We ran LAK on r²SCAN geometries on a Ga atom (neighbours O at 1.95, 1.99 and 2.02 Å; H at 1.56 and 1.85 Å; nearest metal Ga at 2.94 Å; 1.56 Å from the defect) at an O vacancy holding two H (charge 0; as two H on metals; the missing O was bonded to 1 Ga and 2 Zn; nearest metals Ga at 1.8 Å, Zn at 2.0 Å, Zn at 2.8 Å, In at 2.9 Å and Ga at 3.7 Å) in amorphous InGaZnO4 of low density (4.75 g/cm³) (remark: such values missed their lab check; a learned potential made the glass) and found that its C_Q (e²qQ/h) of ⁷¹Ga is -37.5 MHz and its electric field gradient asymmetry parameter is 0.85.